First-principles data

a-InZnO (In:Zn = 1:2), O atom (bonded to 1 In and 3 Zn; to 1 In and 2 Zn without the defect; 3.37 Å from the defect) at interstitial H (charge +1; as a hydroxyl; nearest metals Zn at 2.4 Å, Zn at 2.6 Å, Zn at 2.6 Å, In at 2.7 Å and Zn at 2.8 Å) by HSE06 on r2SCAN geometries (remark: such values missed their lab check; a learned potential made the glass) -> ¹⁷O C_Q -2.27 MHz
a-InGaZnO (In:Ga:Zn = 1:1:2), O atom (neighbours Zn at 1.88 Å (which has 4 O), Zn at 1.90 Å (4 O), In at 2.13 Å (5 O); 3.12 Å from the defect) at an O vacancy holding one H (charge -1; as H on metal; the missing O was bonded to 1 In, 1 Ga and 2 Zn; nearest metals Zn at 2.1 Å, In at 2.3 Å, Zn at 2.3 Å, Ga at 2.5 Å and Ga at 3.4 Å) by r2SCAN ΔSCF (remark: not checked against measurements; a learned potential made the glass; metals trap two of the electrons, and in HSE06 such forms are almost never as stable as charge +1; includes a lasting rearrangement of the glass; without the cell's charged background, about 0.2 eV higher per unit of positive charge) -> E_B(O 1s) − ⟨E_B(O 1s, defect-free film)⟩ -0.91 eV
amorphous InGaZnO4, Zn atom (neighbours O at 1.92 and 2.00 Å; H at 1.62 and 1.67 Å; nearest metal Ga at 3.01 Å; 1.62 Å from the defect) at an O vacancy holding two H (charge +1; as two H on metals; the missing O was bonded to 1 Ga and 2 Zn; nearest metals Zn at 1.7 Å, Zn at 2.6 Å, Ga at 3.5 Å, Zn at 3.5 Å and Zn at 3.5 Å) by r²SCAN (remark: a learned potential made the glass; the isotropic part lacks core polarization; this form is never the stable one in HSE06) -> isotropic value of the ⁶⁷Zn hyperfine A tensor -83.0 MHz, smallest-magnitude principal value of the ⁶⁷Zn hyperfine tensor -59.0 MHz, zinc-67 principal hyperfine parameter A of intermediate magnitude -89.0 MHz, largest-magnitude principal component of the zinc-67 hyperfine interaction -102 MHz
amorphous In-Ga-Zn oxide (In:Ga:Zn = 1:1:4), Zn atom (bonded to 4 O; 3.91 Å from the defect) at interstitial H (charge +1; as a hydroxyl; nearest metals Zn at 2.5 Å, In at 2.6 Å, Ga at 2.7 Å, In at 2.8 Å and Zn at 2.9 Å) by r²SCAN (remark: such values missed their lab check; a learned potential made the glass) -> ⁶⁷Zn quadrupolar coupling constant C_Q -17.7 MHz, electric field gradient asymmetry parameter 0.55
a-SiN:H with 20 at.% H (Si₄₄N₆₂H₂₆ model), reaction Si-H + CH3OH → Si-OCH3 + H2 of one molecule with one Si-H bond, single representative site, d(Si–H) = 1.48 Å, attacked Si coordination: 1 H + 3 N, leaving H coordination: 1 Si by r2SCAN on r2SCAN+rVV10 geometries (remark: not checked against measurements; the glass is a bond-switching model) -> energy of the pre-reaction complex relative to the gas-phase molecule and the bare glass 0.45 eV
gaseous MoCl3(NMe2), name: trichloro(dimethylamido)molybdenum by ωB97X-D3(BJ) -> maximum Hirshfeld atomic spin population for Cl 0.17, Hirshfeld spin pop. on NMe2 0.06
hydrolytic cleavage of the silicon–oxygen bond of the SiO₂ model compound Si(OH)₂F-OSi(OH)₃ facilitated by aqueous NH₃, 1 M etchant, 3 more waters treated explicitly, associative channel by PBE0-D3(BJ)/SMD//B3LYP-D4 (remark: this method missed its lab check) -> Gibbs free energy of association of the separated reactants into the reactant complex at 25 °C -13.4 kJ mol⁻¹, first transition-state free energy referenced to the reactants at infinite separation (silicon–oxygen bond formation, 25 °C) 35.9 kJ mol⁻¹, Gibbs free energy at 25 °C of adduct intermediate Int1 referenced to the infinitely separated reactants 30.6 kJ mol⁻¹, G(TS2, 2 H transfers) − G(separated reactants) at 25 °C 29.2 kJ mol⁻¹, ΔG of the second intermediate vs. separated reactants (adduct, 25 °C) -0.3 kJ mol⁻¹, free energy at 25 °C of the third activated complex (cleavage of the Si-O bond) with the separated reactants taken as zero 31.7 kJ mol⁻¹
the gas-phase dissociative ionization e⁻ + NHCl → NCl + H⁺ + 2 e⁻ by r2SCAN-D4//ωB97X-D3(BJ) (remark: not checked against measurements) -> 0 K thermochemical threshold energy 16.79 eV